When the potassium gold bromide KAuBr3 in C2/m is calculated with DFT-r2SCAN, the shortest interatomic contact is 2.430 angstrom.
We ran DFT-r2SCAN on Ta5Pt in C2/m and found that its shortest interatomic contact is 2.819 angstrom.
When Cd3Se2Te in Cc is calculated with DFT-HSE06, the shortest interatomic contact is 2.656 angstrom.
When Pd2TeSe2S in P2_1 is calculated with DFT-PBEsol, the shortest interatomic contact is 2.250 angstrom.
When the tungsten titanium oxide WTiO4 in P2_1 is calculated with DFT-r2SCAN, the shortest interatomic contact is 1.913 angstrom.
We ran DFT-PBEsol on intermetallic RuIr3Co in C2/m and found that its shortest interatomic contact is 2.531 angstrom.
When Ga3Al2As4Sb in Cm is calculated with DFT-HSE06, the shortest interatomic contact is 2.454 angstrom.
We ran DFT-PBEsol on KRuPb2O6 in P21/c and found that its shortest interatomic contact is 1.911 angstrom.